First-principles data

HSE06 gives Ru5Rh7 in P2/m a DOS near EF (about ±0.4 eV) of 0.764 states/eV per atom.

r²SCAN+D3(BJ)-ATM+SOC predicts that the (11-20) SrCaNI surface in R-3m (film 7.7 angstroms in thickness) (remark: doubtful: it includes the strain energy of another functional's geometry) has a γ_surf of 0.64 J m⁻².

r2SCAN gives the (001) BaPt4Si4 surface in I4/m (film 9.2 angstroms in thickness) a γ_surf of 1.09 J m⁻².

PBEsol predicts that Mo2CrPdN in P4/mmm has a mean atomic volume of 12.6 Å³/atom.

r²SCAN+D3(BJ)-ATM predicts that an In substitutional on vanadium in alpha-TeVO4 (on 1 of 8 sublattice sites) (remark: doubtful: it includes the strain energy of another functional's geometry) has a ΔE_sub of 3.05 eV.

rev-vdW-DF2 predicts that a neutral missing Se atom in HfTiS2Se2 in P2/m (relative to the pure elements, supercell of 24 atoms) has an E_form of 2.46 eV.

PBEsol gives Ir2SnPb7 in Cm a computed band-gap energy of 0.00 eV.

r2SCAN predicts that the (110) XA-type Fe2CoSi surface (film 3.9 angstroms in thickness) has a work function Φ of 4.71 eV.

optPBE-vdW gives the (100) Ba2CdP2 surface in Cmc21 (film 8.9 angstroms in thickness) a computed minimum direct band gap of 0.561 eV.

r²SCAN+rVV10 gives Zn13Fe2S6Se9 in P1 (small pair separation) a cell spin magnetic moment of 8 μB and a maximum atom-resolved spin moment of 3.414 μB.

PET-MAD-S 1.6 (machine-learned potential) predicts that Ag8AlGa3 in Cm has a mean atomic volume of 16.9 Å³/atom.

HSE06 gives the (100) bismuth trifluoride surface in Pnma (film 16.3 angstroms in thickness) a computed minimum direct band gap of 5.852 eV.

PBEsol predicts that a (10-10) film of Ti2Rh3Cu (about 7 Å thick ({211} on the underlying cubic axes), with Mn for the outermost Cu) has a DOS near EF (about ±0.2 eV) of 0.833 states/eV per atom, a degree of spin polarisation around EF of -6.91 % and a maximum atom-resolved spin moment of 3.969 μB.

optB88-vdW predicts that a neutral Al-on-Rh antisite (site 1 of 2) in Ti6Rh7Al16 in Fm-3m (relative to the pure elements, supercell of 29 atoms) (remark: doubtful: it includes the strain energy of another functional's geometry) has an E_form of 2.89 eV.

rMS-RPBEl gives Ag4AuSnBiSb in I212121 a DOS near EF (about ±0.4 eV) of 0.349 states/eV per atom.

SevenNet-l3i5+D3(BJ) (machine-learned potential) predicts that a sheet of HfPt2S2Se4 in C2/m (1-layer) has a cleavage energy Ecl of 0.56 J m⁻².

r²SCAN+SOC gives Y7TaIr6Au2 in I4/mmm (middle pair) a DOS near EF (about ±0.4 eV) of 0.562 states/eV per atom.

BEEF-vdW predicts that the (100) surface of V3Ru4Ni in I4/mmm (8.4 Å film) has a work function Φ of 4.94 eV.

r²SCAN+D3(BJ)-ATM predicts that a Mo substitutional on Zr in Zr3Au2Al in Fd-3m (on 1 of 12 sublattice sites) has a ΔE_sub of 1.34 eV.

PBEsol predicts that a neutral missing S atom (site 2 of 2) in Zn3SSeTe in Pm (relative to the pure elements, supercell of 24 atoms) has an E_form of 3.63 eV.

PBEsol predicts that a (001) film of Pt2Cu (t ≈ 11 Å, outermost Pt atoms replaced with Al) has a DOS near EF (about ±0.2 eV) of 0.588 states/eV per atom.

r2SCAN gives the (001) Ca2RhN2 surface in I4/mmm (film 6.1 angstroms in thickness) a DOS near EF (about ±0.2 eV) of 0.850 states/eV per atom.

HSEsol gives a neutral Ti vacancy (next to 4 C and 2 O) in Ti4C3O in Cmmm (32-atom cell) a DOS near EF (about ±0.4 eV) of 0.203 states/eV per atom.

PBEsol gives BaMgBi2 in P4/nmm a lowest zone-centre optic mode frequency (negative when imaginary) of -80.83 cm⁻¹.